Simulation summary

Cu3InS6 [Cmmm] | MACE-MPA-0 (machine-learned potential) (remark: doubtful: it relaxed to a cell whose proportions differ from the given one's by over 8%) | volume: 18.7 Å³ per atom
rhombohedral Y6NbS12 [R-3, rhombohedral] | DFT-r2SCAN | density of states within about 0.4 eV of the Fermi level: 0.492 states/eV per atom
monoclinic FePd2Ni [P2/m, monoclinic] | DFT-HSE06 | calculated band gap: 0.00 eV
GdAuOS [Cmme] | mBEEF (remark: doubtful: it includes the strain energy of another functional's geometry) | formation energy: -2.07 eV per atom
BiSeCl [P21/m] | rev-vdW-DF2 | median energy of the optical transitions: 3.871 eV
Sc2Te [P63mc] | DFT-r2SCAN | density: 4.539 g/cm³ | mean distance to the nearest neighbour: 2.908 Å | lattice constant a: 3.817 Å | lattice constant c: 12.61 Å | mean distance from the Te site to its 6 nearest neighbours: 2.910 Å
trigonal GeIn4STe6 [P-3m1, trigonal] | DFT (LDA) | density of states within about 0.4 eV of the Fermi level: 0.377 states/eV per atom
Mg2ScVO6 [R3] | GW (G₀W₀@HSE06) | calculated band gap: 4.60 eV
orthorhombic MnZnF4 [P21212, orthorhombic] | r2SCANh | largest spin moment on one atom: 4.451 μB
trigonal Co3AgAl4 [P3m1, trigonal], in the unit cell of Co3CuAl4 | DFT-HSE06 | net magnetic moment: 0.64 μB per atom
TiPd2 [I4/mmm], -1.5% uniaxial strain along [100] | DFT-r2SCAN | lattice constant c: 8.661 Å | density: 9.422 g/cm³ | mean distance to the nearest neighbour: 2.677 Å | shortest distance from Pd to its first shell of neighbours: 2.677 Å | longest distance from Pd to its first shell of neighbours: 3.316 Å | mean transverse strain: 0.868 % [experiment: unstrained TiPd2 (MoSi2 type, I4/mmm): a = 3.24, c = 8.48 Å]
triclinic C12H8N2S4 [P-1, triclinic] | HSE06+D3(BJ) | calculated smallest direct gap: 2.121 eV
rhombohedral Li7NbO6 [R3, rhombohedral], (11-20) in-plane biaxial strain of +1% | HSE06@PBE | calculated band gap: 5.78 eV
orthorhombic Ag2InF5 [Cmcm, orthorhombic], (010) in-plane biaxial strain of +0.5% | DFT-r2SCAN | volume: 17.4 Å³ per atom
tetragonal Ti2AuAl [I4/mmm, tetragonal], in the unit cell of Hf2AuAl | r2SCAN+SOC | density of states within about 0.2 eV of the Fermi level: 0.638 states/eV per atom | largest spin moment on one atom: 0.754 μB | largest orbital moment on one atom, in size: 0.012 μB
MgZn4SSe4 [R3m], -1.5% biaxial strain in the (10-10) plane | DFT-r2SCAN | mean electron effective mass: 0.16 electron masses
orthorhombic Cu2GeTe3 (copper germanium telluride) [Imm2, orthorhombic], [001] axis strained by +1%, remaining dimensions unchanged | DFT-HSE06 | calculated band gap: 0.00 eV
full-Heusler HfNi2Sn | DFT-HSE06 | elastic constant C44: 88.09 GPa | Poisson's ratio (Hill average): 0.334 | longitudinal speed of sound in a polycrystal: 4.686 km/s | transverse speed of sound in a polycrystal: 2.341 km/s | elastic Debye temperature: 316.2 K [experiment: Debye temperature 280 K (Heusler)]
Lu3NiGa2In3 [P-62m], on the lattice of Lu3NiGa2Al3 | DFT-r2SCAN | density of states within about 0.2 eV of the Fermi level: 0.215 states/eV per atom
orthorhombic NbCo2B4 [Immm, orthorhombic] | PET-OMat-S (machine-learned potential) | shear modulus (Hill average): 173.0 GPa | Young's modulus (Hill average): 431.7 GPa | Poisson's ratio (Hill average): 0.247 | longitudinal speed of sound in a polycrystal: 8.556 km/s | transverse speed of sound in a polycrystal: 4.956 km/s | elastic Debye temperature: 800.8 K
orthorhombic In8As3Sb5 [C222, orthorhombic], uniaxially strained by -1.6% along [100] | DFT-r2SCAN | volume: 25.6 Å³ per atom
monoclinic PNO2F6 [C2/m, monoclinic], pressure: 1 GPa | G0W0+BSE | binding energy of the lowest direct exciton: 3.175 eV | energy of the lowest bright exciton: 7.607 eV | refractive index at 589 nm with excitons: 1.386
Ruddlesden–Popper Sr3V2O7 [I4/mmm] | SOGGA11 | density of states within about 0.4 eV of the Fermi level: 0.338 states/eV per atom | spin polarisation near the Fermi level: 3.07 % | largest spin moment on one atom: 0.076 μB
Ta2NbN3 [P-6], +1.5% biaxial strain in the (0001) plane | DFT-r2SCAN | strain normal to the (0001) plane: -0.709 %